First-principles data

At the DD-PBE0 level, H interstitial in amorphous In-Sn-Zn-O (In:Sn:Zn = 1:1:1) (remark: a learned potential made the glass; not checked against measurements; some of its traps are shallow in r2SCAN, and may ionise in a larger cell) shows a σ[E(OH + 2 adjacent trapped e⁻) − E(hydride)] across sites for q = -1 of 0.74 eV.

According to HSE06 (relaxed in HSE06), H interstitial in amorphous In-Al-Zn-O (In:Al:Zn = 3:1:2) (remark: a learned potential made the glass; not checked against measurements; some of its traps are shallow in r2SCAN, and may ionise in a larger cell) has a σ[E(OH + 2 adjacent trapped e⁻) − E(hydride)] across sites for q = -1 of 0.33 eV.